First-principles data

La$_3$Al$_2$GaO$_9$ in P$\bar{3}$m1, trigonal; PBE; ΔH$_{mix}$ relative to LaAlO$_3$ (Pm$\bar{3}$m) and LaGaO$_3$ (Pm$\bar{3}$m): -0.231 meV/atom